{"compound": "vacant C site near the interface of SiO2 on 4H-SiC(1-100)", "system": "interface 1, 2.0 Å deep in SiC (4H polytype), site with Si coordination number 4", "method": "HSE06", "remark": "one site in one model; the defect moves or rebonds away from this site; this method missed its lab check; includes rebonding", "vertical level above valence band of 4H-SiC (charge +1 to 0) [eV]": 2.94, "relaxation energy after the vertical transition (charge +1 to 0) [eV]": 0.95, "vertical level above valence band of 4H-SiC (charge 0 to +1) [eV]": 0.58, "relaxation energy after the vertical transition (charge 0 to +1) [eV]": 1.41, "mass-weighted displacement ΔQ between the charge states (+1/0) [amu^½ Å]": 15.2}